DFT results

* amorphous InGaZnO4, O atom (bonded to 1 In, 1 Ga and 1 Zn; 3.87 Å from the defect) at an O vacancy (charge 0; the missing O was bonded to 2 In, 1 Ga and 1 Zn; nearest metals In at 1.8 Å, Zn at 1.9 Å, Ga at 2.2 Å, In at 2.7 Å and Zn at 3.2 Å): HSE06 on r2SCAN geometries (remark: such values missed their lab check; a learned potential made the glass) ¹⁷O quadrupolar coupling constant C_Q 5.71 MHz